a Si vacancy with added 3 H near the interface of nitrided SiO2 on 4H-SiC(11-20), 2.2 Å into the 4H-SiC from interface 1 by r2SCAN (remark: one site in one model; one charge is only metastable; the defect moves or rebonds away from this site; includes a wider rearrangement of the stack; its depth differs with its charge; the same calculation in HSE06 missed its lab check) → transition level above valence band of 4H-SiC (+3/+1) -0.72 eV, transition level above valence band of 4H-SiC (+2/+1) -1.60 eV